Simulation summary

rocksalt BaO (Fm-3m), Si substitutional on O (Si_O), 12.5% Si by HSE06 hybrid DFT => computed widest gap near the Fermi level 0.739 eV, computed gap between filled and empty levels 0.000 eV, net spin moment of the cell 2 μB, largest spin moment on one atom 0.504 μB [experiment: undoped BaO (Fm-3m): band gap = 3.8 eV]
La2SiO5 (P21/c) by BLYP => computed widest gap near the Fermi level 4.563 eV, computed gap between filled and empty levels 4.563 eV [experiment: optical gap = 4.94 eV (undoped, indirect Tauc plot, diffuse reflectance)]